Simulation summary

CuHf7O32Sr16 (space group P2/m) by PBE0 → ρ_calc 6.40 g/cm3, ΔE vs. competing phases 47 meV atom⁻¹
BaCa3Ge10H6La6Mg6Sc4 (space group P4mm) by DFT (r2SCAN) → ρ_calc 4.60 g/cm3, ΔE vs. competing phases 44 meV atom⁻¹, atomization energy per atom 3.83 eV/atom, DOS at the Fermi level 0.17 per eV per atom
SrAg3Ru4O12 (space group C2/m) by DFT (r2SCAN) → ρ_calc 6.13 g/cm3, ΔE vs. competing phases 7 meV atom⁻¹, atomization energy per atom 4.63 eV/atom, DOS at the Fermi level 0.29 per eV per atom
B6O12W (space group R-3) by DFT-PBEsol → ρ_calc 3.55 g/cm3, ΔE vs. competing phases 70 meV atom⁻¹
CuO4Re (space group P3_121) by DFT (r2SCAN) → ρ_calc 5.15 g/cm3, ΔE vs. competing phases 26 meV atom⁻¹, atomization energy per atom 5.16 eV/atom; vs experiment: CuO4Re (phase not stated): density 5.7 g/cm³
CaILiTe (space group P-3m1) by r2SCAN+rVV10 → ρ_calc 3.95 g/cm3, ΔE vs. competing phases 32 meV atom⁻¹, atomization energy per atom 3.55 eV/atom
LuPdSc (space group P-62m) by DFT (r2SCAN) → ρ_calc 8.22 g/cm3, ΔE vs. competing phases 27 meV atom⁻¹, atomization energy per atom 4.80 eV/atom, DOS at the Fermi level 1.13 per eV per atom
H2Hf3S2 (space group I4_1/acd) by DFT (r2SCAN) → ρ_calc 10.55 g/cm3, ΔE vs. competing phases 231 meV atom⁻¹, atomization energy per atom 5.20 eV/atom, DOS at the Fermi level 0.49 per eV per atom
Ba16Hf15O48Te (space group R3m) by DFT (r2SCAN) → ρ_calc 8.16 g/cm3, ΔE vs. competing phases 21 meV atom⁻¹, atomization energy per atom 6.87 eV/atom
Be3CdTe4 (space group Pmn2_1) by r2SCAN+rVV10 → ρ_calc 5.39 g/cm3, ΔE vs. competing phases 30 meV atom⁻¹, atomization energy per atom 3.32 eV/atom
O18Ru5Sr6 (space group R-3) by DFT (r2SCAN) → ρ_calc 6.05 g/cm3, ΔE vs. competing phases 3 meV atom⁻¹, atomization energy per atom 5.30 eV/atom, DOS at the Fermi level 0.10 per eV per atom
MgZrRh2 (space group Fm-3m) by DFT (r2SCAN) → ρ_calc 8.27 g/cm3, ΔE vs. competing phases -61 meV atom⁻¹, atomization energy per atom 5.42 eV/atom, DOS at the Fermi level 0.23 per eV per atom
B6Mg2NaSc2 (space group P-6m2) by r2SCAN+rVV10 → ρ_calc 2.71 g/cm3, ΔE vs. competing phases 36 meV atom⁻¹, atomization energy per atom 5.16 eV/atom, DOS at the Fermi level 0.28 per eV per atom
As6BiGa9Ge2 (space group C2) by DFT (r2SCAN) → ρ_calc 5.56 g/cm3, ΔE vs. competing phases 64 meV atom⁻¹, atomization energy per atom 3.18 eV/atom, DOS at the Fermi level 0.22 per eV per atom
Hf3Mg3Ni15Si7 (space group R3m) by DFT (r2SCAN) → ρ_calc 7.84 g/cm3, ΔE vs. competing phases 59 meV atom⁻¹, atomization energy per atom 5.13 eV/atom, DOS at the Fermi level 0.51 per eV per atom
CuInSe2 (space group P2/m) by r2SCAN+rVV10 → ρ_calc 5.85 g/cm3, ΔE vs. competing phases 91 meV atom⁻¹, atomization energy per atom 3.49 eV/atom; vs experiment: CuInSe2 (I-42d): density 5.75 g/cm³, cohesive energy 3.239 eV per atom (heat of atomization)
Ca2O3 (space group P2/c) by r2SCAN+rVV10 → ρ_calc 3.30 g/cm3, ΔE vs. competing phases 37 meV atom⁻¹, atomization energy per atom 5.21 eV/atom
Ca3Ge5Lu2 (space group Pbcm) by DFT (r2SCAN) → ρ_calc 6.02 g/cm3, ΔE vs. competing phases 21 meV atom⁻¹, atomization energy per atom 4.21 eV/atom, DOS at the Fermi level 0.36 per eV per atom
α-PbO2-type SnO2 (space group Pbcn) by r2SCAN+rVV10 → ρ_calc 7.08 g/cm3, atomization energy per atom 4.99 eV/atom; vs experiment: SnO2 (P42/mnm): density 7 g/cm³ (288 to 298 K), cohesive energy 330 kcal/mol (atomization energy per formula unit)
MgS5Zn4 (space group P2_1) by DFT (r2SCAN) → ρ_calc 3.79 g/cm3, atomization energy per atom 3.31 eV/atom
β-SiZr (space group Cmcm) by DFT (r2SCAN) → ρ_calc 5.62 g/cm3, ΔE vs. competing phases -103 meV atom⁻¹, atomization energy per atom 6.16 eV/atom, DOS at the Fermi level 0.24 per eV per atom; vs experiment: SiZr (B27, Pnma): density 5.69 g/cm³ (calculated from X-ray cell)
O4SSn (space group Pnma) by r2SCAN+rVV10 → ρ_calc 4.33 g/cm3, ΔE vs. competing phases 47 meV atom⁻¹, atomization energy per atom 4.47 eV/atom; vs experiment: density 4.15 g/cm³ (orthorhombic, 298 K)
Heusler Fe2MnSi by DFT (r2SCAN) → ρ_calc 7.51 g/cm3, ΔE vs. competing phases 85 meV atom⁻¹, atomization energy per atom 4.49 eV/atom, DOS at the Fermi level 0.58 per eV per atom
Cd7Pt3 (space group Imm2) by DFT (r2SCAN) → ρ_calc 10.29 g/cm3, ΔE vs. competing phases 49 meV atom⁻¹, atomization energy per atom 2.75 eV/atom, DOS at the Fermi level 0.26 per eV per atom
TlCu6Pd25S14 (space group Cm) by DFT (r2SCAN) → ρ_calc 8.50 g/cm3, atomization energy per atom 3.99 eV/atom, DOS at the Fermi level 0.343 per eV per atom
CuGe6Te7 (space group R3) by r2SCAN+rVV10 → ρ_calc 6.15 g/cm3, ΔE vs. competing phases 59 meV atom⁻¹, atomization energy per atom 3.29 eV/atom, DOS at the Fermi level 0.37 per eV per atom
orthorhombic antiperovskite Ba3GeO by r2SCAN+rVV10 → ρ_calc 5.45 g/cm3, ΔE vs. competing phases -34 meV atom⁻¹, atomization energy per atom 4.28 eV/atom
Al3La2Si3 (space group P3m1) by DFT (r2SCAN) → ρ_calc 4.12 g/cm3, ΔE vs. competing phases 1 meV atom⁻¹, atomization energy per atom 4.65 eV/atom, DOS at the Fermi level 0.21 per eV per atom
B14Mg6O30S (space group F23) by DFT (r2SCAN) → ρ_calc 2.97 g/cm3, ΔE vs. competing phases 36 meV atom⁻¹, atomization energy per atom 6.25 eV/atom
AlGaS2Se (space group P-3m1) by r2SCAN+rVV10 → ρ_calc 3.78 g/cm3, ΔE vs. competing phases 44 meV atom⁻¹, atomization energy per atom 4.07 eV/atom
BiKO3 (space group Fd-3m) by DFT (r2SCAN) → ρ_calc 5.93 g/cm3, ΔE vs. competing phases 19 meV atom⁻¹, atomization energy per atom 3.60 eV/atom
Al9O14 (space group C2/m) by DFT (r2SCAN) → ρ_calc 3.48 g/cm3, ΔE vs. competing phases 69 meV atom⁻¹, atomization energy per atom 6.30 eV/atom, DOS at the Fermi level 0.19 per eV per atom